Formula	Space group	System	Theory	Remark	Result
Eu1 Pd3(111) slab	Pm-3m	film 4.7 angstroms in thickness	r²SCAN	doubtful: it includes the strain energy of another functional's geometry	specific surface energy 1.09 J/m^2
Ba1 Cs2 S4 Zn2	C2/m	-	MS-B86bl	doubtful: it includes the strain energy of another functional's geometry	formation energy per atom -1.21 eV atom⁻¹
A15 Mo3Al	-	substitutional Pd impurity at the Al site (Pd_Al), 1 of 8 replaced	GGA-PBEsol	-	ΔE_sub 1.40 eV
Ge3 Pd2	Pnma	-	r2SCAN+rVV10	-	density of states within about 0.4 eV of the Fermi energy 0.227 states/eV per atom
Ge1 S4 Si3	Cm	-	HISS	-	direction-averaged hole mass m_h (harmonic mean) 0.330 m₀
Zr2GaN	R3m	neutral Zr vacancy (site 1 of 2), 28-atom cell	r2SCAN-L	-	density of states within about 0.4 eV of the Fermi energy 0.402 states/eV per atom
Ti2TaSi6	C222	-	r²SCAN	-	lattice parameter a 4.738 Å; cell parameter along the b axis 8.175 Å; lattice parameter c 6.559 Å; volumetric mass density 5.819 g/cc; mean distance to the closest neighbouring atom 2.556 Å; closest atom–atom distance 2.525 Å
MnIr2Ga4	C2/m	-	HSE	-	average volume per atom 15.3 A^3/atom
Ta3Mo5	I4mm	(100) surface, 6.7 Å film	PET-OMAD-S (machine-learned potential)	-	specific surface energy 2.98 J/m^2
HfZrCN	P3m1	neutral Zr-on-Hf antisite (site 1 of 3), 36-atom cell	r2SCAN+SOC	-	density of states within about 0.4 eV of the Fermi energy 0.219 states/eV per atom
C3 Hf2 Ta2(11-20) slab	R3m	film 6.4 angstroms in thickness	r²SCAN	-	work function φ 3.43 eV
scheelite-type zirconium orthogermanate	-	substitutional Li impurity at the Zr site (Li_Zr), 1 of 8 replaced	HSE	doubtful: it includes the strain energy of another functional's geometry	ΔE_sub 14.00 eV